First-principles data

## Ag$_2$GeMgO$_4$ (space group I$\bar{4}$), Ga dopant on a Mg site, sublattice concentration 1/4
r²SCAN results
energy of substitution: 1.99 eV

## Cd$_2$S$_2$TeZn (space group Imm2), (1 0 0) facet, film thickness 8.3 Å
r²SCAN results
valence band maximum below the vacuum level: 5.75 eV

## Ta3W3C2N4 (space group P3m1), V substituting for W (site 2 of 3), 8.33% V
rev-vdW-DF2 results
average DOS within approximately ±0.4 eV of the Fermi level: 0.160 states/eV per atom

## Pb2GeTe2Se (space group C2/c)
PET-OMAD-S (machine-learned potential) results
E$_f$: -0.30 eV atom⁻¹

## Ca3Mg3In2 (space group P-62m)
HSE06 results
average DOS within approximately ±0.2 eV of the Fermi level: 0.404 states/eV per atom

## ordered Ta$_2$Se$_{0.25}$S$_{0.75}$ (space group I4mm)
r²SCAN+D3(BJ) results
average DOS within approximately ±0.4 eV of the Fermi level: 0.490 states/eV per atom
energy relative to the composition-weighted average of Ta$_2$Se and Ta$_2$S in their P4/nmm forms: 4.563 meV atom⁻¹

## NiPtZn$_3$ (space group C2/c), (1 1 0) facet, film thickness 8.2 Å
r²SCAN+rVV10 results
vacuum work function: 4.57 eV

## AgInNi$_2$ (space group P$\bar{3}$m1)
HSEsol results
average DOS within approximately ±0.4 eV of the Fermi level: 0.455 states/eV per atom